Calculations on LiCa2BiO (space group P4/mmm) with DFT (PBEsol) yield a mean atomic volume of 20 Å^3/atom.

With PET-OMAD-S+D3(BJ) (machine-learned potential), we obtain for strontium scandate (SrSc2O4) (space group Cmcm) a mean atomic volume of 12 Å^3/atom.

With HSE06 hybrid DFT, we obtain for Hf2CoN (space group Cmcm) a mean atomic volume of 14 Å^3/atom.

Calculations on molybdenum(III) oxide (Mo2O3) (space group R-3c) (+1% uniaxial strain along [11-20]) with HSE06 hybrid DFT yield a mean atomic volume of 10 Å^3/atom.